With DFT (PBEsol), we obtain for Zr₃Zn₄Si₂ (#189) a C33 of 188.2 GPa, a C44 of 104.4 GPa, a Poisson's ratio (Voigt–Reuss–Hill average) of 0.334, a longitudinal sound velocity vl (polycrystalline) of 5.360 km/s, a polycrystalline transverse sound velocity of 2.679 km/s and a Debye temperature from elastic constants of 354.5 K. Calculations on Nb₃Mo₅ (#123) with HSE06 hybrid DFT yield a C33 of 446.4 GPa, a C44 of 88.65 GPa, a Poisson's ratio (Voigt–Reuss–Hill average) of 0.308, a longitudinal sound velocity vl (polycrystalline) of 6.380 km/s, a polycrystalline transverse sound velocity of 3.363 km/s and a Debye temperature from elastic constants of 442.5 K. With DFT (PBEsol), we obtain for SrMoTeO₆ (#149) (fixed SrMnTeO₆ cell) a C33 of 142.6 GPa, a C44 of 49.66 GPa, a Poisson's ratio (Voigt–Reuss–Hill average) of 0.403, a longitudinal sound velocity vl (polycrystalline) of 5.694 km/s, a polycrystalline transverse sound velocity of 2.297 km/s and a Debye temperature from elastic constants of 326.4 K. With r2SCAN meta-GGA, we obtain for CsRhS₂ (#160) a C33 of 110.8 GPa, a C44 of 30.24 GPa, a Poisson's ratio (Voigt–Reuss–Hill average) of 0.272, a longitudinal sound velocity vl (polycrystalline) of 4.637 km/s, a polycrystalline transverse sound velocity of 2.594 km/s and a Debye temperature from elastic constants of 304.4 K. Calculations on Mg₃GaN₃ (#194) with DFT (PBEsol) yield a C33 of 230.9 GPa, a C44 of 15.46 GPa, a Poisson's ratio (Voigt–Reuss–Hill average) of 0.362, a longitudinal sound velocity vl (polycrystalline) of 6.557 km/s, a polycrystalline transverse sound velocity of 3.046 km/s and a Debye temperature from elastic constants of 425.7 K. With r2SCAN meta-GGA, we obtain for HfTa3Nb2Ru6 (P4mm) a C33 of 329.9 GPa, a C44 of 76.54 GPa, a Poisson's ratio (Voigt–Reuss–Hill average) of 0.342, a longitudinal sound velocity vl (polycrystalline) of 5.196 km/s, a polycrystalline transverse sound velocity of 2.547 km/s and a Debye temperature from elastic constants of 338.1 K. With HSE06 hybrid DFT, we obtain for Ti₄NbMoNi₂ (#123) a C33 of 261.9 GPa, a C44 of 51.45 GPa, a Poisson's ratio (Voigt–Reuss–Hill average) of 0.354, a longitudinal sound velocity vl (polycrystalline) of 5.789 km/s, a polycrystalline transverse sound velocity of 2.754 km/s and a Debye temperature from elastic constants of 374.9 K. Calculations on Pt₆InAl (#123) with r2SCAN meta-GGA yield a C33 of 308.4 GPa, a C44 of 94.55 GPa, a Poisson's ratio (Voigt–Reuss–Hill average) of 0.353, a longitudinal sound velocity vl (polycrystalline) of 4.352 km/s, a polycrystalline transverse sound velocity of 2.076 km/s and a Debye temperature from elastic constants of 278.8 K.